Calculated properties

Formula  Space group  Theory  Maximum zone-centre vibrational frequency of the computational cell [cm-1]
diamond cubic Si  Fd-3m  Tersoff (force field)  626.7